DFT results

Formula  Space group  Case  Functional  Remark  Defect formation energy [eV]
Fe4PdNi7  P-1  neutral Fe vacancy (next to 3 Fe and 9 Ni), 24-atom cell, from the pure elements  r²SCAN+rVV10  doubtful: it includes the strain energy of another functional's geometry  1.89
Mg5Y  R32  neutral Mg vacancy (next to 10 Mg and 2 Y), 24-atom cell, Mg-rich  DFT (r2SCAN)  -  1.01
Zn$_2$Ca$_5$Sb  Fmmm  neutral V$_{\mathrm{Sb}}$, 32-atom cell, from the pure elements  PET-OMat-S (machine-learned potential)  -  2.87
ZnHg$_3$Cd$_2$Se$_6$  P3m1  neutral V$_{\mathrm{Hg}}$ (site 2 of 3), 36-atom cell, from the pure elements  DFT-PBEsol  -  2.03